DFT results

With DFT (r2SCAN), we obtain for a strontium-on-barium substitution (SrBa) in BaMgAg2In [I-4m2] (on 1 of 5 sublattice sites) a lattice constant a of 4.549 Å, a lattice constant c of 12.69 Å, a mean distance from the doped site to its 16 nearest neighbours of 3.692 Å and a change in volume per atom of -1.273 %.

With DFT (r2SCAN), we obtain for a zinc-on-palladium substitution (ZnPd) (next to 7 Ge and 1 Pd) in Pd3Ge4 [R-3m] (on 1 of 12 sublattice sites) a lattice constant a of 3.959 Å, a lattice constant c of 27.04 Å, a mean distance from the doped site to its 8 nearest neighbours of 2.643 Å and a change in volume per atom of 0.454 %.

With DFT (PBEsol), we obtain for a neutral F interstitial in FrAgGeF6 [P312] (27-atom cell) a net spin moment of the cell of 0.999 μB and a largest spin moment on one atom of 0.299 μB.

With rVV10, we obtain for a sheet of CrTe2I [C2/m] (1 layer) a cleavage energy of 0.37 J/m².

Calculations on neutral gold on the indium site (AuIn) in PdAu3Cu2In3 [P-62m] (27 atoms per supercell) with WC yield a density of states within about 0.4 eV of the Fermi level of 0.335 states/eV per atom.

Calculations on the (11-20) surface of BaPdO3 [P63mc] (5.7 Å film) with r2SCAN+rVV10 yield a surface energy of 0.95 J/m².

Calculations on C substituting for N (next to 6 Ti) in ScTiSnN [P-3m1] (1 in 8) with HSEsol yield a density of states within about 0.4 eV of the Fermi level of 0.366 states/eV per atom.

Calculations on an iridium-on-ruthenium substitution (IrRu) in La5Ru2 [P-1] (on 1 of 8 sublattice sites) with DFT (r2SCAN) yield a lattice constant a of 6.854 Å, a lattice constant b of 7.314 Å, a lattice constant c of 9.106 Å, a mean distance from the doped site to its 7 nearest neighbours of 3.029 Å and a change in volume per atom of 0.247 %.

With DD-PBE0, we obtain for ordered BaS0.25Se0.75 [R-3m] a computed widest gap near the Fermi level of 3.321 eV and a computed gap between filled and empty levels of 3.321 eV.

With DFT (PBEsol), we obtain for MnSnSb2O8 [Cmmm] (remark: not the ground state) a lowest optical phonon at the zone centre (negative if imaginary) of 116.9 cm⁻¹.

With DFT (PBEsol), we obtain for a neutral interstitial nitrogen atom (N_i) in Pd3Ni [P4/mmm] (32 atoms per supercell) a density of states within about 0.4 eV of the Fermi level of 1.466 states/eV per atom, a spin polarisation near the Fermi level of -24.17 %, a net spin moment of the cell of 9.311 μB and a largest spin moment on one atom of 0.890 μB.

With DFT-LDA, we obtain for the (100) face of Sc3Zn7Ga2 [C2/m] (film 8.5 angstroms in thickness) (remark: doubtful: it includes the strain energy of another functional's geometry) a surface energy of 1.58 J/m².

Calculations on a cobalt-on-nickel substitution (CoNi) (site 1 of 4) in ScMn3Ni8 [P3m1] (on 1 of 24 sublattice sites) with optPBE-vdW yield a density of states within about 0.4 eV of the Fermi level of 0.912 states/eV per atom, a spin polarisation near the Fermi level of -36.95 %, a net spin moment of the cell of 44.23 μB and a largest spin moment on one atom of 3.619 μB.

With DFT (PBEsol), we obtain for the (100) face of CaAuIn [Pnma] (film 14.6 angstroms in thickness) a surface energy of 0.92 J/m².

With SevenNet-l3i5 (machine-learned potential), we obtain for the (100) surface of CsCu5Se3 [Pmma] (19.8 Å film) a surface energy of 0.27 J/m².

With DFT (r2SCAN), we obtain for the (110) surface of TaCuZn2 [P4mm] (7.9 Å film) a surface energy of 1.88 J/m².